Computed values

With DD-RSH-CAM, we obtain for gadolinium replacing molybdenum in molybdenite (molybdenum disulfide) (P6_3/mmc) a d_min(Gd–S), q = -3 of 2.60 Å and a distance of the Gd atom from the lattice site, charge -3 of 0.01 Å.